Computed values

formula & case & theory & remark & result \\
\hline
antiparallel bilayer of CdI2-type CaCl2 on InSe in AbbA BaC stacking & stacking order: bottom → top, anions: uppercase, in-plane lattices: strained to match & DFT-LDA & not checked against measurements & interlayer spacing between the facing atomic planes 2.890 Å; electrostatic potential step (vacuum above minus below) 49.0 mV; interlayer shear mode of rigid layers 19.6 cm-1; interlayer breathing mode of rigid layers 34.9 cm-1 \\
AcBbA BcCaB structure of bilayer α-In$_{2}$Se$_{3}$ with octahedral sides out and tetrahedral sides in & ε$_{biaxial}$ = -4%, registry given bottom first, anions in caps & rev-vdW-DF2 & not checked against measurements; a layer's own planes slip at some shifts, so it may keep its form only by symmetry; sensitive to the choice of valence shells & interlayer spacing between the facing atomic planes 3.099 Å \\
bilayer of H-WSTe (Te-W-S from the bottom) on MoSe2 in AbA BcB stacking & stacking order: bottom → top, anions: uppercase, in-plane lattices: strained to match & DFT-LDA & not checked against measurements & interlayer spacing between the facing atomic planes 3.305 Å; electrostatic potential step (vacuum above minus below) -1234.5 mV; interlayer shear mode of rigid layers 15.6 cm-1; interlayer breathing mode of rigid layers 26.8 cm-1 \\
R-stacked bilayer of trigonal prismatic MoSe$_{2}$ with the top-layer anions directly above the bottom-layer metal atoms & ε$_{biaxial}$ = -1%, registry given bottom first, anions in caps & rev-vdW-DF2 & not checked against measurements; sensitive to the choice of valence shells & interlayer spacing between the facing atomic planes 3.175 Å \\
antiparallel bilayer of boron phosphide on MoS2 in AbA Ba stacking & stacking order: bottom → top, anions: uppercase, in-plane lattices: strained to match & optB86b-vdW & not checked against measurements; sensitive to the choice of valence shells & interlayer spacing between the facing atomic planes 3.440 Å \\
a parallel bilayer of H-MoTe2 in AbA BcB stacking & at -2% biaxial strain, sites lettered from the bottom, anions in capitals & DFT-LDA & not checked against measurements & interlayer spacing between the facing atomic planes 3.391 Å; electrostatic potential step (vacuum above minus below) -55.2 mV; interlayer shear mode of rigid layers 17.2 cm-1; interlayer breathing mode of rigid layers 24.4 cm-1; splitting of the top two valence bands at K 67 meV; mean electrostatic potential at the upper layer's atoms minus the lower's -49.9 mV \\
WSSe/WSSe bilayer (AbA BcB, bottom layer S-W-Se, top layer Se-W-S, both read upward) & site order: bottom to top, uppercase = anion & DFT-LDA & not checked against measurements & interlayer spacing between the facing atomic planes 3.136 Å; electrostatic potential step (vacuum above minus below) -49.1 mV; interlayer shear mode of rigid layers 16.7 cm-1; interlayer breathing mode of rigid layers 26.4 cm-1; splitting of the top two valence bands at K 64 meV; mean electrostatic potential at the upper layer's atoms minus the lower's -46.0 mV \\
MoSSe-on-WSe$_{2}$ heterobilayer in AbA BaB registry (S-Mo-Se with S at the interface) & stacking order: bottom → top, anions: uppercase, in-plane lattices: strained to match & r2SCAN+rVV10 & not checked against measurements & interlayer spacing between the facing atomic planes 3.178 Å; electrostatic potential step (vacuum above minus below) 621.1 mV; interlayer shear mode of rigid layers 16.8 cm-1; interlayer breathing mode of rigid layers 30.1 cm-1; electron transfer from the lower layer to the upper 3.39 ×10¹² cm⁻² \\
R-type (parallel) bilayer InSe with the stacking sequence AbbA BccB & ε$_{biaxial}$ = +2%, registry given bottom first, anions in caps & DFT-LDA & not checked against measurements & interlayer spacing between the facing atomic planes 2.822 Å; electrostatic potential step (vacuum above minus below) 0.7 mV; interlayer shear mode of rigid layers 15.2 cm-1; interlayer breathing mode of rigid layers 25.4 cm-1; mean electrostatic potential at the upper layer's atoms minus the lower's -2.5 mV \\
AbC/AcB structure of antiparallel (AP) bilayer SnSe$_{2}$ & site order: bottom to top, uppercase = anion & optB86b-vdW & not checked against measurements; sensitive to the choice of valence shells & interlayer spacing between the facing atomic planes 2.904 Å \\
a parallel bilayer of WS2 in AbA BcB stacking & at +2% biaxial strain, sites lettered from the bottom, anions in capitals & optB86b-vdW & not checked against measurements; sensitive to the choice of valence shells & interlayer spacing between the facing atomic planes 3.041 Å \\
bilayer of GaSe-type Ga2SSe (Se-Ga-Ga-S from the bottom) on H-MoTe2 in AbA BaaB stacking & stacking order: bottom → top, anions: uppercase, in-plane lattices: strained to match & DFT-LDA & not checked against measurements & interlayer spacing between the facing atomic planes 3.223 Å; electrostatic potential step (vacuum above minus below) -174.3 mV; interlayer shear mode of rigid layers 17.0 cm-1; interlayer breathing mode of rigid layers 27.8 cm-1 \\
bilayer of WSSe (S-W-Se from the bottom) on MoSSe (S-Mo-Se from the bottom) in AbA BaB stacking & stacking order: bottom → top, anions: uppercase, in-plane lattices: strained to match & optB86b-vdW & not checked against measurements; sensitive to the choice of valence shells & interlayer spacing between the facing atomic planes 3.133 Å \\
AbC/AcB structure of antiparallel (AP) bilayer HfSe$_{2}$ & ε$_{biaxial}$ = +2%, registry given bottom first, anions in caps & rev-vdW-DF2 & not checked against measurements; sensitive to the choice of valence shells & interlayer spacing between the facing atomic planes 3.119 Å \\
bilayer of α-In2Se3-type In2S3 (fourfold side down) in AbBcA BaAcB stacking & site order: bottom to top, uppercase = anion & optB86b-vdW & not checked against measurements; rough, as the gap is nearly or fully closed; a layer's own planes slip at some shifts, so it may keep its form only by symmetry; sensitive to the choice of valence shells & interlayer spacing between the facing atomic planes 2.920 Å \\
bilayer of α-In2Se3-type Ga2Se3 (fourfold side down) in AbBcA BcCaB stacking & site order: bottom to top, uppercase = anion & optB86b-vdW & not checked against measurements; rough, as the gap is nearly or fully closed; sensitive to the choice of valence shells & interlayer spacing between the facing atomic planes 3.113 Å \\